crystal; symmetry; method; remark; ΔH_mix relative to Y2NiSi2 (C2/m) and Y2NiGe2 (C2/m) [meV per atom]
Ni2Y4SiGe3; #8; WC; doubtful: it includes the strain energy of another functional's geometry; 8.811